First-principles data

compound  system  functional  remark  equilibrium charge state for E$_F$ = E$_{VBM}$ of 4H-SiC [e]  q at E$_F$ = E$_{CBM}$ (4H-SiC) [e]
near-interfacial interstitial H in a stack of nitrided SiO$_2$ on the polar faces of 4H-SiC  1.2 Å into the amorphous SiO2 from interface 2, the C face, (000-1), of 4H-SiC against nitrided SiO2, bonded to 1 N at charge +1, bonded to 1 O at charge -1  hybrid DFT (HSE06)  one site in one model; shallow levels aren't counted; the H stays a proton, with its electrons on the stack's own atoms; its depth differs with its charge  1  -1